Calculated properties

r2SCAN ΔSCF on r2SCAN+rVV10 geometries predicts that a surface Hf atom (bonded to 5 O, and to 2 F of the adsorbate; 0.9 Å below the adsorbate-free surface's top heavy atom) beside intact adsorbed MoF6 on bare monoclinic-phase HfO2 (001) substrate (coverage = 0.95/nm2) (remark: its lab check passed, but had no case like this; the surface is metastable, as it has a lower form; partly dissociated, with a bond stretched by over 18%; its calibration, in a metal, may not carry over; at best metastable, as a reacted form is lower; a bond of the surface opens; less sure for a transition metal in a compound) has a Hf 4f7/2 binding energy (referenced to the vacuum level of the adsorbate-free surface, calibrated to one measured line) of 22.64 eV.